Calculated properties

We ran BLYP+U on EuCa$_2$Sn$_4$ (Immm) and found that its DOS near E$_F$ (about ±0.2 eV) is 0.460 states/eV per atom, its spin polarization P close to the Fermi level is 5.73 % and its largest on-site spin moment is 6.764 μB.
When AgAu$_2$AsTe$_4$ (I$\bar{4}$2m) is calculated with SG4, the DOS near E$_F$ (about ±0.2 eV) is 0.428 states/eV per atom.
We ran DFT (r2SCAN) on Sc$_4$Bi$_3$Se (Cmmm) (pressurized to 4.5 GPa) and found that its DOS near E$_F$ (about ±0.2 eV) is 0.340 states/eV per atom.
We ran DFT (r2SCAN) on WRuNi$_2$ (I4/mmm) and found that its DOS near E$_F$ (about ±0.2 eV) is 1.059 states/eV per atom and its mean carrier speed at the Fermi energy is 2.501 10⁵ m/s.
We ran LAK on SrAuAl$_2$Ge (I4mm) (pressurized to 1.5 GPa) and found that its DOS near E$_F$ (about ±0.2 eV) is 0.228 states/eV per atom.
When Nb$_4$Li$_3$ (P6/mmm) is calculated with r²SCAN+rVV10, the DOS near E$_F$ (about ±0.2 eV) is 0.996 states/eV per atom.
We ran hybrid DFT (HSE06) on RaN$_2$ (C2/c) and found that its DOS near E$_F$ (about ±0.2 eV) is 0.332 states/eV per atom.
We ran rMS-RPBEl on Pb3HgTe4 (P4/mmm) (at 6 GPa) (remark: doubtful: the average over energy may be far from the value at the Fermi level itself, and can even change the other way) and found that its DOS near E$_F$ (about ±0.2 eV) is 0.298 states/eV per atom.
Experimentally, unstrained MnS2 (pyrite, Pa-3) has an ordered moment of 5 μB (for Mn). We ran optPBE-vdW on manganese disulfide (P6$_3$mc) (ε$_{biax}$ = -3.6% in the (0001) plane, all other strains zero) and found that its DOS near E$_F$ (about ±0.2 eV) is 0.446 states/eV per atom, its spin polarization P close to the Fermi level is -17.78 %, its largest on-site spin moment is 2.680 μB and its mean in-plane stress σ$_∥$ (positive = tensile) is -4.219 GPa.
When InB2N2Sb (P3m1) is calculated with MS-B86bl, the DOS near E$_F$ (about ±0.2 eV) is 0.146 states/eV per atom.
We ran DFT (r2SCAN) on hcp ruthenium (P6$_3$/mmc) and found that its DOS near E$_F$ (about ±0.2 eV) is 0.786 states/eV per atom and its mean carrier speed at the Fermi energy is 6.678 10⁵ m/s.
We ran MS-PBEl on TaS2 (R-3m) (+1% uniaxial strain along [0001]) and found that its DOS near E$_F$ (about ±0.2 eV) is 0.497 states/eV per atom.